With PBEsol, we obtain for a (11$\bar{2}$0) slab of indium aluminum antimonide (In$_{2}$AlSb$_{3}$) (P3m1, No. 156) (9.1 Å film) a surface formation energy of 0.47 J/m^2.
Calculations on a (010) slab of indium aluminum oxide (InAlO$_{3}$) (Cc, No. 9) (12.3 Å film) with PBE yield a surface formation energy of 1.15 J/m^2.
With AM05, we obtain for a (110) slab of silicon diselenide (I$\bar{4}$2d, No. 122) (8.0 Å film) (remark: doubtful: it includes the strain energy of another functional's geometry) a surface formation energy of 0.46 J/m^2.
With PBE, we obtain for a (001) slab of Au-Cu compound AuCu$_{5}$ (P2/m, No. 10) (6.4 Å film) a surface formation energy of 1.43 J/m^2.
With WC, we obtain for a (110) slab of zinc-blende cadmium sulfide (16.5 Å film) a surface formation energy of 0.48 J/m^2.
With PBE, we obtain for a (010) slab of V-Mn compound V$_{3}$Mn (Cmmm, No. 65) (6.4 Å film) (remark: doubtful) a surface formation energy of 2.70 J/m^2.
Calculations on a (010) slab of Ta-Nb compound TaNb (Cmmm, No. 65) (11.6 Å film) with PBE (remark: doubtful: it includes the strain energy of another functional's geometry) yield a surface formation energy of 2.21 J/m^2.
With PBE, we obtain for a (11$\bar{2}$0) slab of Nb$_{2}$CN (P3m1, No. 156) (4.9 Å film) a surface formation energy of 1.31 J/m^2.